Relaxed structures from a DFT study of CH3 adsorbed on Ru/Si-terminated CsCl-type RuSi(110) precovered with 16.5 Ru per nm²

They can include metastable forms and reference structures, such as a clean host or a free molecule. Learned potentials proposed many of the starting structures, and made any amorphous part.

A slab (CH3Ru48Si32), relaxed in rev-vdW-DF2 with the first 32 atoms held:
84
Lattice="10.1525 0 0 -3.3842 9.5719 0 0 0 25" pbc="T T F"
Ru 0.846 1.196 6
Si 3.384 1.196 6
Ru 5.922 1.196 6
Si 8.46 1.196 6
Si 0 3.59 6
Ru 2.538 3.59 6
Si 5.076 3.59 6
Ru 7.614 3.59 6
Ru -0.846 5.982 6
Si 1.692 5.982 6
Ru 4.23 5.982 6
Si 6.768 5.982 6
Si -1.692 8.375 6
Ru 0.846 8.375 6
Si 3.384 8.375 6
Ru 5.922 8.375 6
Si 0 0 8.072
Ru 2.538 0 8.072
Si 5.076 0 8.072
Ru 7.614 0 8.072
Ru -0.846 2.393 8.072
Si 1.692 2.393 8.072
Ru 4.23 2.393 8.072
Si 6.768 2.393 8.072
Si -1.692 4.786 8.072
Ru 0.846 4.786 8.072
Si 3.384 4.786 8.072
Ru 5.922 4.786 8.072
Ru -2.538 7.179 8.072
Si 0 7.179 8.072
Ru 2.538 7.179 8.072
Si 5.076 7.179 8.072
Ru 0.879 1.173 10.121
Si 3.387 1.204 10.139
Ru 5.956 1.171 10.12
Si 8.465 1.204 10.137
Si -0.006 3.583 10.137
Ru 2.504 3.614 10.118
Si 5.069 3.583 10.137
Ru 7.578 3.615 10.124
Ru -0.811 5.959 10.119
Si 1.703 5.988 10.147
Ru 4.264 5.958 10.116
Si 6.772 5.991 10.138
Si -1.698 8.37 10.139
Ru 0.81 8.401 10.127
Si 3.382 8.363 10.148
Ru 5.888 8.398 10.118
Ru 4.228 2.392 12.09
Ru 9.302 2.396 12.101
Ru -2.538 7.181 12.09
Ru 2.542 7.176 12.101
Si 5.097 0.001 12.226
Ru 7.628 0.01 12.242
Si 1.698 2.391 12.235
Si 6.762 2.392 12.241
Si -1.694 4.792 12.243
Ru 0.84 4.771 12.243
Si 0.005 7.158 12.226
Si -3.38 9.567 12.235
Ru 2.537 0 12.267
Si 3.377 4.798 12.252
Ru 5.908 4.795 12.252
Si 5.062 7.181 12.253
Ru 0.684 1.31 14.145
Ru 5.76 1.286 14.146
Ru 2.672 3.5 14.146
Ru -0.985 6.107 14.147
Ru 0.927 8.317 14.11
Ru 6.054 8.279 14.146
Ru 7.763 3.482 14.152
Ru 4.127 6.053 14.181
Ru 8.335 1.037 14.544
Ru 5.212 3.746 14.543
Ru 0.106 3.757 14.542
Ru 6.667 5.805 14.543
Ru 3.235 1.039 14.558
Ru 1.528 5.791 14.605
Ru -1.59 8.573 14.562
Ru 3.508 8.59 14.602
C 3.079 6.794 15.969
H 2.056 6.436 16.37
H 3.073 7.878 16.368
H 3.821 6.271 16.602

A slab (CH3Ru48Si32), relaxed in rev-vdW-DF2 with the first 32 atoms held:
84
Lattice="10.1525 0 0 -3.3842 9.5719 0 0 0 25" pbc="T T F"
Ru 0.846 1.196 6
Si 3.384 1.196 6
Ru 5.922 1.196 6
Si 8.46 1.196 6
Si 0 3.59 6
Ru 2.538 3.59 6
Si 5.076 3.59 6
Ru 7.614 3.59 6
Ru -0.846 5.982 6
Si 1.692 5.982 6
Ru 4.23 5.982 6
Si 6.768 5.982 6
Si -1.692 8.375 6
Ru 0.846 8.375 6
Si 3.384 8.375 6
Ru 5.922 8.375 6
Si 0 0 8.072
Ru 2.538 0 8.072
Si 5.076 0 8.072
Ru 7.614 0 8.072
Ru -0.846 2.393 8.072
Si 1.692 2.393 8.072
Ru 4.23 2.393 8.072
Si 6.768 2.393 8.072
Si -1.692 4.786 8.072
Ru 0.846 4.786 8.072
Si 3.384 4.786 8.072
Ru 5.922 4.786 8.072
Ru -2.538 7.179 8.072
Si 0 7.179 8.072
Ru 2.538 7.179 8.072
Si 5.076 7.179 8.072
Ru 0.808 1.224 10.121
Si 3.381 1.192 10.128
Ru 5.886 1.221 10.123
Si 8.458 1.19 10.137
Si 0.008 3.596 10.14
Ru 2.574 3.563 10.123
Si 5.082 3.597 10.134
Ru 7.652 3.564 10.129
Ru -0.884 6.008 10.125
Si 1.687 5.978 10.137
Ru 4.194 6.009 10.129
Ru 0.885 8.349 10.121
Ru 5.96 8.348 10.125
Si -1.691 8.377 10.147
Si 3.388 8.384 10.14
Si 6.769 5.983 10.159
Ru 2.551 0.018 12.074
Ru 7.614 0 12.09
Ru 0.847 4.785 12.09
Ru 5.923 4.787 12.109
Si 1.689 2.389 12.248
Si 6.765 2.387 12.22
Si 3.38 4.781 12.22
Si 8.452 4.793 12.234
Si -0.005 7.185 12.227
Si 5.087 7.173 12.234
Si -3.377 9.568 12.227
Si 1.69 9.568 12.248
Ru -0.841 2.384 12.268
Ru 4.237 2.402 12.266
Ru -2.527 7.194 12.285
Ru 2.528 7.18 12.268
Ru 6.078 1.103 14.146
Ru 2.399 3.704 14.146
Ru 7.491 3.651 14.127
Ru -0.69 5.87 14.127
Ru 4.33 5.886 14.127
Ru 5.766 8.484 14.128
Ru 1.008 1.042 14.152
Ru 0.647 8.476 14.152
Ru 3.509 1.372 14.559
Ru 8.612 1.384 14.577
Ru -0.093 3.413 14.553
Ru 4.947 3.405 14.559
Ru 6.834 6.074 14.58
Ru 1.819 6.187 14.577
Ru 3.249 8.228 14.553
Ru -1.835 8.172 14.684
C -2.533 7.181 16.403
H 6.95 6.226 16.47
H -1.633 6.877 16.961
H 7.029 7.924 16.964

A slab (CH3Ru48Si32), relaxed in rev-vdW-DF2 with the first 32 atoms held:
84
Lattice="10.1525 0 0 -3.3842 9.5719 0 0 0 25" pbc="T T F"
Ru 0.846 1.196 6
Si 3.384 1.196 6
Ru 5.922 1.196 6
Si 8.46 1.196 6
Si 0 3.59 6
Ru 2.538 3.59 6
Si 5.076 3.59 6
Ru 7.614 3.59 6
Ru -0.846 5.982 6
Si 1.692 5.982 6
Ru 4.23 5.982 6
Si 6.768 5.982 6
Si -1.692 8.375 6
Ru 0.846 8.375 6
Si 3.384 8.375 6
Ru 5.922 8.375 6
Si 0 0 8.072
Ru 2.538 0 8.072
Si 5.076 0 8.072
Ru 7.614 0 8.072
Ru -0.846 2.393 8.072
Si 1.692 2.393 8.072
Ru 4.23 2.393 8.072
Si 6.768 2.393 8.072
Si -1.692 4.786 8.072
Ru 0.846 4.786 8.072
Si 3.384 4.786 8.072
Ru 5.922 4.786 8.072
Ru -2.538 7.179 8.072
Si 0 7.179 8.072
Ru 2.538 7.179 8.072
Si 5.076 7.179 8.072
Ru 0.809 1.222 10.124
Si 3.381 1.19 10.137
Ru 5.884 1.224 10.121
Si 8.457 1.192 10.128
Si 0.006 3.597 10.134
Ru 2.576 3.564 10.129
Si 5.083 3.596 10.139
Ru 7.651 3.563 10.123
Ru -0.883 6.01 10.129
Ru 4.192 6.008 10.125
Si 6.763 5.978 10.137
Ru 0.883 8.348 10.125
Ru 5.962 8.349 10.121
Si -1.689 8.384 10.139
Si 3.385 8.377 10.147
Si 1.693 5.983 10.159
Ru 2.537 0 12.09
Ru 7.628 0.019 12.073
Ru 0.847 4.788 12.109
Ru 5.923 4.785 12.089
Si 1.689 2.388 12.221
Si 6.765 2.39 12.247
Si 3.376 4.794 12.233
Si 8.456 4.781 12.221
Si 0.01 7.174 12.233
Si 5.071 7.185 12.228
Si 1.7 9.569 12.228
Si 6.766 9.568 12.246
Ru -0.84 2.402 12.266
Ru 4.235 2.384 12.268
Ru 2.549 7.194 12.286
Ru 7.604 7.181 12.268
Ru 1 1.101 14.146
Ru 2.416 3.653 14.127
Ru 7.473 3.703 14.146
Ru -0.745 5.888 14.127
Ru 4.386 5.869 14.128
Ru 0.688 8.483 14.128
Ru 6.085 1.043 14.152
Ru 5.724 8.478 14.152
Ru 3.532 1.381 14.575
Ru 8.586 1.375 14.559
Ru -0.128 3.408 14.559
Ru 4.98 3.409 14.555
Ru 1.76 6.077 14.581
Ru 6.893 6.184 14.575
Ru -1.829 8.225 14.555
Ru 3.242 8.174 14.682
C 2.545 7.185 16.402
H 1.873 6.233 16.471
H 3.445 6.879 16.961
H 1.958 7.931 16.963

A slab (CH3Ru48Si32), relaxed in rev-vdW-DF2 with the first 32 atoms held:
84
Lattice="10.1525 0 0 -3.3842 9.5719 0 0 0 25" pbc="T T F"
Ru 0.846 1.196 6
Si 3.384 1.196 6
Ru 5.922 1.196 6
Si 8.46 1.196 6
Si 0 3.59 6
Ru 2.538 3.59 6
Si 5.076 3.59 6
Ru 7.614 3.59 6
Ru -0.846 5.982 6
Si 1.692 5.982 6
Ru 4.23 5.982 6
Si 6.768 5.982 6
Si -1.692 8.375 6
Ru 0.846 8.375 6
Si 3.384 8.375 6
Ru 5.922 8.375 6
Si 0 0 8.072
Ru 2.538 0 8.072
Si 5.076 0 8.072
Ru 7.614 0 8.072
Ru -0.846 2.393 8.072
Si 1.692 2.393 8.072
Ru 4.23 2.393 8.072
Si 6.768 2.393 8.072
Si -1.692 4.786 8.072
Ru 0.846 4.786 8.072
Si 3.384 4.786 8.072
Ru 5.922 4.786 8.072
Ru -2.538 7.179 8.072
Si 0 7.179 8.072
Ru 2.538 7.179 8.072
Si 5.076 7.179 8.072
Ru 0.841 1.191 10.097
Si 3.377 1.187 10.109
Ru 5.905 1.203 10.114
Si 8.428 1.187 10.117
Si -0.005 3.604 10.114
Ru 2.55 3.575 10.114
Ru 7.606 3.596 10.141
Si 1.694 5.948 10.117
Ru -0.854 5.984 10.116
Ru 4.239 5.976 10.142
Ru 0.843 8.369 10.097
Si 3.4 8.376 10.114
Ru 5.926 8.368 10.116
Si 5.082 3.598 10.173
Si 6.763 5.975 10.185
Si -1.709 8.352 10.171
Ru -0.821 2.345 12.121
Ru 0.82 4.775 12.14
Ru 2.485 7.186 12.121
Ru 4.228 9.544 12.14
Ru 2.549 0.016 12.175
Si 5.082 0.036 12.153
Si 1.724 2.411 12.154
Ru 4.229 2.391 12.224
Ru 5.902 4.755 12.227
Ru -2.538 7.18 12.171
Si -0.029 7.178 12.212
Si -3.375 9.545 12.212
Si -1.672 4.8 12.341
Si 5.083 7.203 12.34
Si 6.867 2.482 12.464
Si 3.436 4.909 12.464
Ru 5.93 1.054 14.137
Ru 0.817 1.298 14.08
Ru 2.403 3.551 14.137
Ru 0.95 8.383 14.08
Ru -0.728 6.098 14.225
Ru 5.991 8.525 14.225
Ru -0.336 3.548 14.339
Ru 3.456 8.045 14.339
Ru 8.406 1.471 14.385
Ru 1.967 6.023 14.385
Ru 3.383 1.195 14.5
Ru 4.931 3.383 14.46
Ru 7.367 4.267 14.458
Ru 4.949 5.974 14.455
Ru -1.533 8.601 14.574
Ru 7.261 6.68 15.385
C 7.306 6.742 17.415
H 6.675 5.913 17.775
H -1.807 6.613 17.753
H 6.909 7.71 17.756
